With LC-ωPBE, we obtain for a substitutional As impurity at the O site (As(O)) in rhombohedral LAO (space group #167) (1 of 24 replaced) a computed gap between the highest occupied and lowest unoccupied levels of 6.202 eV, a total spin moment ms of the cell of 1 Bohr magnetons and a maximum site-projected spin moment of 0.348 Bohr magnetons. With HSEsol, we obtain for Al substituting for Fe in BaLa2FeS5 (space group I4/mcm) (1 in 4) a computed gap between the highest occupied and lowest unoccupied levels of 0.031 eV, a total spin moment ms of the cell of 11 Bohr magnetons and a maximum site-projected spin moment of 3.339 Bohr magnetons. With HSE, we obtain for trigonal CsVS2O8 (space group #147) a computed gap between the highest occupied and lowest unoccupied levels of 3.200 eV and a maximum site-projected spin moment of 1.670 Bohr magnetons. With HSE, we obtain for a substitutional Mo impurity at the Cu site (Mo(Cu)) in stannite Cu2HgSnSe4 (space group #121) (1 of 8 replaced) a computed gap between the highest occupied and lowest unoccupied levels of 0.000 eV. With LDA, we obtain for a substitutional Sn impurity at the Ga site (Sn(Ga)) (site 1 of 2) in monoclinic In5Ga2As7 (space group #8) (1 of 6 replaced) a computed gap between the highest occupied and lowest unoccupied levels of 0.000 eV. Calculations on a substitutional S impurity at the Br site (S(Br)) in tetragonal potassium tetrabromoplatinate(II) (K2PtBr4) (space group #123) (1 of 16 replaced) with GGA-PBEsol yield a computed gap between the highest occupied and lowest unoccupied levels of 0.174 eV. With vdW-DF2, we obtain for a substitutional Nb impurity at the Cu site (Nb(Cu)) in spinel GeCu2O4 (space group #141) (1 of 8 replaced) a computed gap between the highest occupied and lowest unoccupied levels of 0.000 eV. With LDA, we obtain for InGaSe2 (space group P3m1) a computed gap between the highest occupied and lowest unoccupied levels of 0.103 eV. Calculations on neutral antisite In on the Sb sublattice (In(Sb)) in triclinic In3GaAs3Sb (space group #1) (cell size N_atoms = 32) with HSE yield a computed gap between the highest occupied and lowest unoccupied levels of 0.052 eV. With r2SCAN+rVV10, we obtain for neutral antisite Nb on the Mg sublattice (Nb(Mg)) in cubic MgNbOsGa (space group #216) (cell size N_atoms = 32) (remark: doubtful: the moment doesn't fit the electron count, so bands are partly filled on this k-mesh) a computed gap between the highest occupied and lowest unoccupied levels of 0.000 eV. With HSE, we obtain for a substitutional Mo impurity at the Ta site (Mo(Ta)) in orthorhombic tantala (Ta2O5) (space group #65) (x_Mo = 8.33%) a computed gap between the highest occupied and lowest unoccupied levels of 1.990 eV, a total spin moment ms of the cell of 1 Bohr magnetons and a maximum site-projected spin moment of 0.873 Bohr magnetons. With optB88-vdW, we obtain for a neutral Sb-on-As antisite (site 2 of 2) in Ga6PAs2Sb3 (space group Cm) (36-atom cell) (remark: doubtful: the k-points may have missed a band edge, or a crossing of bands) a computed gap between the highest occupied and lowest unoccupied levels of 0.060 eV. Calculations on Bi substituting for Te in SrLaAgSTe2 (space group Cmcm) (1 in 12) with rVV10 yield a computed gap between the highest occupied and lowest unoccupied levels of 0.000 eV. Calculations on a boron atom occupying a zinc lattice site in stannite Cu₂ZnSiTe₄ (1 out of 4) with HSE yield a computed gap between the highest occupied and lowest unoccupied levels of 0.000 eV. With r2SCAN+D3(BJ)-ATM, we obtain for a substitutional Sn impurity at the Sb site (Sn(Sb)) (site 3 of 3) in trigonal In2Al4As3Sb3 (space group #156) (1 of 12 replaced) (remark: doubtful: the moment doesn't fit the electron count, so bands are partly filled on this k-mesh) a computed gap between the highest occupied and lowest unoccupied levels of 0.000 eV. With optB88-vdW, we obtain for a substitutional Sr impurity at the K site (Sr(K)) in monoclinic KAs2 (space group #12) (1 of 12 replaced) a computed gap between the highest occupied and lowest unoccupied levels of 0.000 eV. Calculations on chalcopyrite cadmium tin arsenide with HSE03 yield a computed gap between the highest occupied and lowest unoccupied levels of 0.092 eV. With HSE, we obtain for a substitutional Bi impurity at the S site (Bi(S)) in orthorhombic AgPS (space group #62) (1 of 8 replaced) a computed gap between the highest occupied and lowest unoccupied levels of 0.000 eV. Calculations on P substituting for As (next to 4 Ga) in InGaAsSb (space group P-4m2) (1 in 8) with r2SCAN+D3(BJ)-ATM yield a computed gap between the highest occupied and lowest unoccupied levels of 0.029 eV. Calculations on a substitutional Cr impurity at the Ti site (Cr(Ti)) in LT-TiPtGe (x_Cr = 25%) with mBJ yield a computed gap between the highest occupied and lowest unoccupied levels of 0.000 eV. With HISS, we obtain for orthorhombic Ag2BiO3 (space group #34) a computed gap between the highest occupied and lowest unoccupied levels of 1.963 eV. With GGA-PBEsol, we obtain for a substitutional Cr impurity at the Ge site (Cr(Ge)) in chalcopyrite cadmium germanium arsenide (1 of 8 replaced) a computed gap between the highest occupied and lowest unoccupied levels of 0.169 eV. Calculations on a substitutional C impurity at the As site (C(As)) (site 5 of 8) in rhombohedral In2Ga3Al3As8 (space group #160) (x_C = 4.17%) with HSE yield a computed gap between the highest occupied and lowest unoccupied levels of 0.000 eV. Calculations on neutral antisite Al on the P sublattice (Al(P)) (site 3 of 4) in orthorhombic In5AlP6 (space group #25) (cell size N_atoms = 24) with PBE0 (remark: doubtful: the moment doesn't fit the electron count, so bands are partly filled on this k-mesh) yield a computed gap between the highest occupied and lowest unoccupied levels of 0.000 eV, a total spin moment ms of the cell of 1.5 Bohr magnetons and a maximum site-projected spin moment of 0.150 Bohr magnetons.